Computed values

When a Zn atom (bonded to 4 O at 1.94 to 2.00 Å) in low-density non-crystalline InGaZnO₄ (mass density 5.24 g/cm³) (pristine structure from quench run 7) is calculated with HSE06 on r2SCAN geometries (remark: such values missed their lab check; a learned potential made the glass), the ⁶⁷Zn quadrupolar coupling constant C_Q is -10.6 MHz.